Calculated properties

We ran r2SCAN-D4/SMD//B3LYP-D4 on the aqueous cleavage of the Sb-O bond of Sb(OH)2-OSb(OH)2 (a cluster model of the native oxide of a III-V compound of Sb) by water (associative pathway in pure water, 3 extra explicit H2O) (remark: this method missed its lab check) and found that its ΔG‡ at 25 °C (maximum rise in G from the reactants or any prior minimum) is 51.2 kJ/mol and its base-10 logarithm of the per-bond Eyring rate (s⁻¹) in neat water at 25 °C is 3.8.
When the reaction NHNH* → 2 NH* on Cu(111) is calculated with harmonic transition-state theory on rev-vdW-DF2 (remark: this method missed its lab check on barriers), the log10(kf/s⁻¹) at 200 °C is 5.6, the log10(kf/s⁻¹) at 300 °C is 6.8, the log10(kf/s⁻¹) at 400 °C is 7.7, the log10 of the backward rate constant in site⁻¹ s⁻¹ at 300 °C and unit coverages is -1.0 and the log₁₀ of the surface reaction probability per collision from the gas phase at 300 °C is -1.9.
We ran PBEsol on adsorbed Ni cluster of size n = 6 on an isolated MoS2 monolayer with a 1/16 fraction of S vacancies in its top S plane (non-reacted adsorption configuration) (remark: the same calculation in r2SCAN+rVV10 missed its lab check; the program warned about an electronic state; the flat form isn't level) and found that its energy of the heaped or upright form less the flat-lying form is 0.47 eV.
We ran PBEsol ΔSCF on r2SCAN+rVV10 geometries on a Cl atom (in Cl3Si; bonded to Si; one of 3 alike) of reacted SiCl4 (split into Cl3Si (on O) and Cl (on Ga)) on amorphous InGaZnO4 with 6.9 OH groups/nm² (adsorbed at an areal density of 0.86/nm²) (remark: its lab check passed, but had no case like this; one small patch, and a learned potential made the glass; the surface is metastable, as it has a lower form; other products may be lower) and found that its Cl 2p3/2 core-electron binding energy (CEBE) from the adsorbate-free substrate's vacuum level on a scale anchored to one measured line is 205.12 eV.